With DD-r2SCAN + one-dimensional multiphonon theory with HSE06 coupling, we obtain for the point defect Ge(Mg) in rock salt MgO (N↑ − N↓ equivalent to 1 μB at q = +1 and 0 μB at q = 0) (remark: one charge is never the lowest (negative U); other routes probably dominate; such values missed their lab check badly, and real capture can be far faster) a direct multiphonon-emission cross section for conduction-band electron capture at 300 K, q = +1 of 1.3e-17 cm².

With HISS, we obtain for Ge dangling bond back-bonded to two Ge and one O near the Al2O3/Ge(001) interface (0.3 Å into the Ge from interface 2, the lower (001) face of Ge against Al2O3, total charge 0, reaction: Ge-H + HF → Ge-F + H2) (remark: one path at one site in one model; the products have a lower arrangement; not checked against measurements) an ETS − EFS of 0.73 eV.

Calculations on SiCl4* dissociation into SiCl3* and Cl* on the Si-terminated (112) surface of tetragonal WSi2 with 7.2 preadsorbed N atoms per nm² (1.24 nm² surface supercell) with optB88-vdW//rev-vdW-DF2 (remark: not checked against measurements; the surface itself rearranges) yield a ΔE_rxn (species adsorbed separately) of -1.27 eV.

Calculations on the elementary step MoI4(ads) + H(ads) → MoI3(ads) + HI(ads) on Si-terminated Mo3Si(110) at a precoverage of 14.8 H nm⁻² (1.35 nm² surface supercell) with harmonic transition-state theory on rev-vdW-DF2 (remark: this method missed its lab check on clean surfaces' barriers; the layer rearranges into a higher form than its reference, and a lower one may exist; an adsorbed state may be short-lived; the barrier may be far too high, as the path may not begin at the reactant's lowest pose; only an estimate, as no saddle converged; may be too fast, as any rise to the separated fragments isn't counted) yield a log10 of the forward rate coefficient in s⁻¹ per surface site at 200 °C, for unit coverages of the reactants of -12.8, a log10 of the forward rate coefficient in s⁻¹ per surface site at 300 °C, for unit coverages of the reactants of -8.1 and a log10 of the forward rate coefficient in s⁻¹ per surface site at 400 °C, for unit coverages of the reactants of -4.8.

With ωB97M-V/SMD//B3LYP-D4 with 12 explicit outer waters, we obtain for [Mn(HSO4)(H2O)5]⁺ dissolved in water (octahedral, sextet, ligand bound by 1 sulfuryl O, protonated at sulfuryl O; ligand, in any protonation state: sulfate) a summed IAO partial charge of the outer waters of 0.46 e.

Calculations on an O atom (bonded to 2 In and 2 Ga; 2.82 Å from the defect) at an O vacancy holding two H (charge 0; as two H on metals; the missing O was bonded to 2 In, 1 Ga and 1 Zn; nearest metals Zn at 1.7 Å, Ga at 2.0 Å, In at 2.8 Å, In at 2.8 Å and In at 3.2 Å) in amorphous In-Ga-Zn oxide (In:Ga:Zn = 3:2:1) with HSE06 on r2SCAN geometries (remark: such values missed their lab check; a learned potential made the glass; includes a lasting rearrangement of the glass) yield a C_Q (e²qQ/h) of ¹⁷O of 5.11 MHz.

Calculations on the aqueous cleavage of the Sc-O bond of Sc(OH)2(H2O)-OSc(OH)2(H2O) (a cluster model of Sc2O3) by water (3 further explicit waters, in pure water, hydrolysis) with ωB97M-V/C-PCM//B3LYP-D4 (remark: this method missed its lab check; the metal has fewer neighbors than in many solids, so may react far more easily than its film; the metal may hold too few waters; ωB97M-V's barriers on metals are below measured ones; forms with a further bridge, which can be much lower, were left out) yield an overall free-energy barrier ΔG‡ (25 °C, largest climb from the reactants or any earlier minimum) of 38.6 kJ mol⁻¹ and a log10 of the pseudo-first-order Eyring rate constant per bond in s⁻¹ at 25 °C in pure water of 6.0.

With r2SCAN with semicore states, we obtain for an O atom (bonded to 1 In and 3 Zn at 1.94 to 2.24 Å) in amorphous In-Zn mixed oxide with a molar In-to-Zn ratio of 1:3 (pristine structure from quench run 5) (remark: such values missed their lab check; a learned potential made the glass) a C_Q (e²qQ/h) of ¹⁷O of -2.51 MHz.

With GGA-PBEsol, we obtain for the band of the free N-H stretch of hydrogen-bonded NH2 bonded to Si (the higher in wavenumber of 2 such; one mode per cell) at the reacting site before the step N-H* + N-Hf(NH2)3* → (N)2Hf(NH2)2* + NH3 (earlier: HfCl4 binds at N-H and loses Cl as HCl, then NH3 replaces the grafted group's Cl with NH2, releasing HCl (three times)) on β-Si3N4(0001) with NH2 and NH coverages of 6.0 and 6.0 nm⁻² (1.5 nm² supercell) (remark: such values missed their lab check in r2SCAN+rVV10) a harmonic frequency of 3446 cm^-1.

With r²SCAN, we obtain for vanadium (V, which isn't a vacancy) on Al's site in YAG (Y3Al5O12) in Ia-3d (on the 16a site with 6 O neighbours at a mean 1.92 Å) a net atomic charge of V from Bader analysis, defect charge state +2 of 2.44 e, a net atomic charge of V from Bader analysis, defect charge state +1 of 2.25 e, a net atomic charge of V from Bader analysis, defect charge state 0 of 1.95 e and a net atomic charge of V from Bader analysis, defect charge state -1 of 1.51 e.

With r2SCAN+rVV10, we obtain for Mo(CO)6/α-cristobalite SiO2(101) with 4.9 F nm⁻² (0.61 intact molecules per nm²) a surface distortion energy of 0.01 eV, an adsorbate distortion energy of 0.01 eV, an interaction term of the adsorption energy, with adsorbate and surface in their deformed geometries of -0.55 eV and an adsorption energy contribution from nonlocal vdW correlation of -0.35 eV.

With r2SCAN with semicore states, we obtain for an O atom (bonded to 1 In, 1 Ga and 2 Zn at 1.90 to 2.29 Å) in amorphous In-Ga-Zn oxide (In:Ga:Zn = 2:1:1) (defect-free, quenched sample 8) (remark: such values missed their lab check; a learned potential made the glass) a C_Q (e²qQ/h) of ¹⁷O of 3.81 MHz.

With PBEsol on HSE06 geometries, we obtain for the F(O)–In(Sn) center in rutile SnO2 in P4_2/mnm (charge +1, spin 1/2, about Cs symmetry, nucleus: F with 2 Sn at 2.16 to 2.17 Å and 1 In at 2.32 Å, part of the defect, 3.33 Å from the atom with the most spin) a local spin population from Voronoi analysis of 0.000 electrons.

Calculations on gaseous ZrF (name: zirconium monofluoride) with binary-encounter-Bethe (BEB) theory on G0W0 levels//ωB97X-D3(BJ) (remark: not checked against measurements; a ground state's spin is unsure) yield an electron-impact total ionization cross section (TICS) at 8 eV of 0.718 Å², an electron-impact total ionization cross section (TICS) at 10 eV of 1.99 Å², an electron-impact total ionization cross section (TICS) at 12 eV of 3.01 Å², an electron-impact total ionization cross section (TICS) at 15 eV of 4.10 Å², an electron-impact total ionization cross section (TICS) at 20 eV of 5.49 Å² and an electron-impact total ionization cross section (TICS) at 30 eV of 6.84 Å².

Calculations on wurtzite-structure GaN with 33.3% of its cation sites occupied by Gd ((0001)-oriented film at -3% epitaxial strain, biaxial, one Ga32Gd16N48 special quasirandom structure, uniform switching through the hexagonal layered (h-BN-type) phase) with LDA yield a c-axis spontaneous polarization, half the polarization change on switching of 124.8 μC/cm2.

Calculations on the Ga(In)–Zn(In) center in bixbyite In2O3 in Ia-3 (charge 0, spin 1/2, on the In site with 6 O at a mean 2.18 Å and the In site with 6 O at a mean 2.19 Å, about C1 symmetry, nucleus: In with 6 O at 2.13 to 2.31 Å, 2.31 Å from the atom with the most spin) with HSE (remark: a lower, rearranged state exists; the isotropic part lacks core polarization) yield a Fermi contact hyperfine parameter a of ¹¹⁵In of -49.0 MHz and an axial hyperfine parameter b for indium-115 (with A∥ = a + 2b) of -2.32 MHz.

With HSE06 on r2SCAN+rVV10 geometries, we obtain for perovskite-type BaTiO3 co-doped on the Ba sublattice with 1 La and 1 Na per 8 formula units (lowest-energy configuration found, relaxed to zero stress, space group Cm) (remark: not checked against measurements) a computed band gap Eg of 3.72 eV.

With r2SCAN+rVV10, we obtain for a bilayer of GaSe-type In2SSe (S-In-In-Se from the bottom) on GaSe-type In2SSe (Se-In-In-S from the bottom) in AbbA AbbA stacking (stacking sequence read from the bottom up, capital letters denote anions) (remark: not checked against measurements) a total energy relative to the AbbA BccB-stacked bilayer of 95.12 meV per unit cell and a vertical distance between the nearest atomic planes of adjacent layers of 3.795 Å.

Calculations on the point defect Cl(i) in Ni2Al3 in P-3m1 (energetically preferred site: Cl bonded to 4 Al, host Ni pushed off lattice sites) with r²SCAN yield a closest Cl-Al contact of 2.15 Å and an off-center displacement of Cl from the vacancy at the nearest ideal Ni site of 0.85 Å.

With HSE06 on r2SCAN geometries, we obtain for a Ga atom (bonded to 4 O; 3.81 Å from the defect) at an O vacancy holding one H (charge -1; as H on metal; the missing O was bonded to 1 In, 1 Ga and 1 Zn; nearest metals Ga at 1.6 Å, In at 1.9 Å, Zn at 1.9 Å, Ga at 3.2 Å and In at 3.5 Å) in amorphous InGaZnO4 quenched at 3 K/ps (remark: such values missed their lab check; a learned potential made the glass; metals trap two of the electrons, and in HSE06 such forms are almost never as stable as charge +1; includes a lasting rearrangement of the glass) a ⁷¹Ga quadrupole coupling C_Q (eQV_zz/h) of -10.5 MHz.

With LAK on r2SCAN geometries, we obtain for a Ga atom (bonded to 4 O; 3.22 Å from the defect) at an O vacancy with one H 4.4 Å away (charge +1; as H on metal; the missing O was bonded to 1 In and 2 Ga; the metals nearest to the vacant site are Ga at 2.1 Å, Ga at 2.5 Å, In at 2.7 Å, In at 3.1 Å and Ga at 3.2 Å) in amorphous In-Ga mixed oxide with a molar In-to-Ga ratio of 2:1 (remark: such values missed their lab check; a learned potential made the glass; the sign means little, as η is near 1) a ⁷¹Ga quadrupole coupling C_Q (eQV_zz/h) of 15.3 MHz.

With r2SCAN on r2SCAN+rVV10 geometries, we obtain for the adsorbed product of the step TiCl4 → TiCl3* + Cl* on bare Ag(111) (coverage 0.87 per nm²) (remark: the product may have lower forms) a work function with the adsorbate present of 4.92 eV.

With r2SCAN+rVV10, we obtain for a Cl atom (bonded to Mo; one of 2 alike) of intact adsorbed MoO2Cl2 on amorphous HfO2 with 6.7 F per nm² (coverage 0.84 per nm²) (remark: one small patch, and a learned potential made the glass; the surface is metastable, as it has a lower form; at best metastable, as a reacted form is lower) an interatomic distance between bonded Cl and Mo atoms of 2.26 Å and a vertical offset Δz from the highest non-H atom of the pre-adsorption surface of 0.6 Å.

With r²SCAN, we obtain for a Ga atom (bonded to 5 O; 4.00 Å from the defect) at interstitial H (charge -1; as H on metal; nearest metals Ga at 1.6 Å, Ga at 2.1 Å, In at 2.9 Å, Ga at 3.0 Å and Ga at 3.0 Å) in amorphous In-Ga mixed oxide with a molar In-to-Ga ratio of 1:5 (remark: such values missed their lab check; a learned potential made the glass; usually not the lowest form at this charge) a ⁷¹Ga quadrupole coupling C_Q (eQV_zz/h) of -23.7 MHz and a η (EFG) of 0.63.